Calculated properties

| crystal | case | functional | remark | result |
|---|---|---|---|---|
| adsorbed Ti atom (Ti_ad) on free-standing monolayer 1T-SnSe2 | - | DFT-HSE06 | the same atoms are lower as another defect; the spin is unsure; a carrier spreads over the cell; such sites, shapes and spins missed their lab check | net spin moment (charge 0) 0.0 μB |
| oxygen-vacancy–sulfur complex near the amorphous SiO2/amorphous InGaZnO4 interface (model no. 2) | 1.7 Å from interface 1 on the amorphous SiO2 side | DFT-HSE06 | one site in one model | net spin moment (charge state +1) 1 μB; length of the S atom's shortest bond, to Si (charge state +1) 2.189 Å; intrinsic atomic orbital (IAO) charge of the S atom (charge state +1) -0.02 e; largest Hirshfeld spin of one atom, on S (charge state +1) 0.73 μB |
| V_C near SiO2/4H-SiC on the polar (0001) and (000-1) faces | z = 0.6 Å on the 4H-SiC side of interface 2 (C-face (000-1) 4H-SiC against SiO2), bonded to 4 Si atoms | DFT-HSE06 | one site in one model; the defect moves or rebonds away from this site | net spin moment (charge state +2) 0.00 μB; shortest distance across the vacancy, Si-Si (charge state +2) 3.10 Å |
| one F atom on free-standing monolayer h-BN with a divacancy | where the atom lands | HSE06-D3(BJ) on r2SCAN+rVV10 geometries | bonds of the sheet break open | net spin moment 1 μB; computed gap between the filled and empty levels at Γ (in a periodic sheet of 70 atoms) 3.00 eV |
| Mg on B's site in free-standing monolayer h-BN | - | DFT-HSE06 | such sites, shapes and spins missed their lab check | net spin moment (charge -1) 0.0 μB; distance from the Mg atom to its nearest neighbour, N (charge -1) 1.89 Å; Bader charge of the Mg atom (charge -1) 1.68 e |
| V_O near the a-HfO2/a-Al2O3 interface | at a depth of 0.5 Å in amorphous Al2O3 from interface 2, with 2 Al and 1 Hf nearest neighbors | DFT-HSE06 | one site in one model | net spin moment (charge state -2) 0.00 μB; shortest distance across the vacancy, Al-Hf (charge state -2) 3.09 Å |
| Ti interstitial inside the layer of free-standing monolayer 2H-MoTe2 | - | DFT-HSE06 | may be a broken-symmetry spin state; such sites, shapes and spins missed their lab check | net spin moment (charge -1) 1 μB; net spin moment (charge -2) 0.0 μB |
| V_O near the a-HfO2/a-In2O3 interface | distance to interface 2 = 3.0 Å, in a-HfO2, Hf coordination number 3 | DFT-HSE06 | one site in one model | net spin moment (charge state +2) 0.00 μB; shortest distance across the vacancy, Hf-Hf (charge state +2) 3.42 Å |